Computed values

SnSiP2 [I-42d] | optB88-vdW | volume 23 Å³ per atom
Be1 Cu1 Ga1 Se3 [Cm, monoclinic], Cm atomic arrangement with 57% mixed pairs | DFT-r2SCAN | volume 20 Å³ per atom